DFT results

| compound | space group | system | functional | remark | result |
|---|---|---|---|---|---|
| clean Cu(100) | - | C atom (in C6H18N3Ti; bonded to 3 H and N; one of 6 alike) of the adsorbed product of the step Ti(NMe2)4 → Ti(NMe2)3* + NMe2*, coverage = 0.99/nm2 | r²SCAN ΔSCF on r²SCAN+rVV10 geometries | not checked against measurements; the product may have lower forms | initial-state part of the C 1s shift (relative to C bonded to 3 H and N in gaseous Ti(NMe2)4, a mean over 8 such atoms, after adding the adsorbate-free surface's work function) 1.50 eV |
| dimolybdenum carbide | Pbcn | Ge dissolved, chemical potentials bounded by the elemental phases or spontaneous vacancy formation, competing compounds not considered | PBEsol on r²SCAN geometries | the same calculation in r2SCAN missed its lab check | equilibrium activation energy of diffusion by Mo vacancies, from its most stable site (Mo-rich) 5.36 eV; equilibrium activation energy of diffusion by Mo vacancies, from its most stable site (C-rich) 5.06 eV |
| a-In–Ga–Zn–O with cation ratio In:Ga:Zn = 4:1:1 | - | Zn atom (bonded to 4 O at 1.97 to 2.06 Å), pristine, quenched model 6 | DFT (r2SCAN) | such values missed their lab check; a learned potential made the glass | quadrupole coupling C_Q of ⁶⁷Zn 16.5 MHz; field-gradient asymmetry η 0.48 |
| monoclinic ZrO2 | P21/c | As on O's site, on the 4e site with 3 Zr + 1 O neighbours at a mean 2.21 Å | r²SCAN with HSE06 band edges | an unsure finite-size correction; the host's gap may be too narrow; this method missed its lab check | transition level above valence band (+7/+5) 1.04 eV; transition level below conduction band (+7/+5) 4.17 eV |
| β-gallium oxide | - | O_i, spin magnetic moments of 0 and 1 μB in charge states 0 and -1, respectively, metastable in charge state 0 | HISS | a lower electronic state was found; one charge is never the lowest (negative U); from an extrapolated curve; such values missed their lab check | relaxation energy (charge -1, from the geometry of charge 0) 5.44 eV |
| monoclinic hafnium oxide | P21/c | nearest-neighbor Lu_Hf–Ti_Hf pair, ground-state configuration in each charge state | hybrid DFT (HSE06) | the supercell may bias an open shell's anisotropy; not checked against measurements | lowest principal value of the elastic dipole (positive if it expands the crystal) (charge 0) -4.0 eV; middle principal value of the elastic dipole (positive if it expands the crystal) (charge 0) -1.0 eV; highest principal value of the elastic dipole (positive if it expands the crystal) (charge 0) 5.0 eV |
| hexagonal La2O3 | P-3m1 | Ge on La's site next to Y on La's site, charge 0, spin 1/2, about Cs symmetry, nucleus: La with 7 O at 2.38 to 2.78 Å, 3.93 Å from the atom with the most spin, mean of 2 alike | hybrid DFT (HSE06) | this charge is never the stable one; the isotropic part lacks core polarization | principal ¹³⁹La hyperfine value (smallest in size) 7.19 MHz; principal ¹³⁹La hyperfine value (middle in size) 7.41 MHz; principal ¹³⁹La hyperfine value (largest in size) 10.7 MHz |
| rutile SnO2 | P42/mnm | Al on Sn's site, neutral, 1 unpaired electron | DFT (r2SCAN) | - | displacement of Al from the lattice site 0.00 Å |
| an α-In2Se3-type monolayer of In2SSe2 (Se-In-S-In-Se from the bottom) | - | in a form that is polar, but stacked as AbBaC, on the polar form's lattice | DFT (r2SCAN) | not checked against measurements | energy relative to the polar form 7.40 meV per 5-atom cell |
| β-Si3N4(0001) with 6.0 NH2 and 6.0 NH per nm² | - | band of the rock of NH2 bonded to Hf and Si (mixed with the twist of NH2 bonded to Hf and Si; one mode per cell) at the reacting site before the step N-H* + N-HfCl3* → (N)2HfCl2* + HCl (earlier: HfCl4 binds at N-H and loses Cl as HCl), 1.5 nm² cell | r²SCAN+rVV10 | such values missed their lab check in r2SCAN+rVV10 | harmonic wavenumber 852 cm-1 |
| RuCp adsorbed on Al/Ru-terminated RuAl(110) | - | - | rev-vdW-DF2 | this method missed its lab check | formation energy (against Ru(s), CH4(g) and H2(g)) 4.90 eV |
| Br at the coincidence interface of Mo(001) with TiN(001) | - | one solute atom per 0.79 nm², matched at 8:9 surface cells, rotated by 45°, TiN strained by -0.7% and -0.7% | RPBE | the same calculation in r2SCAN missed its lab check; an idealized interface, with no sites tried inside the TiN | Rice-Wang change in the work of separation per solute atom (negative if embrittling) (solute on the Mo fracture surface) -3.89 eV |